With DFT (PBE), we obtain for Au2AlPbO4 (space group P-3m1) (superlattice period 1 + 1) a density of 10.18 g/cm³, a mean distance to the nearest neighbour of 2.072 Å, a lattice constant a of 3.172 Å, a lattice constant c of 12.96 Å, a mean distance from Pb to its 6 nearest neighbours of 2.339 Å and a mean distance from Al to its 6 nearest neighbours of 2.034 Å.

With DFT (PBEsol), we obtain for SrCaScReO6 (space group R-3m) (2 + 2 superlattice) a density of 6.062 g/cm³, a mean distance to the nearest neighbour of 2.102 Å, a lattice constant a of 5.602 Å, a lattice constant c of 27.51 Å, a mean distance from Sr to its 12 nearest neighbours of 2.813 Å and a mean distance from Ca to its 12 nearest neighbours of 2.795 Å.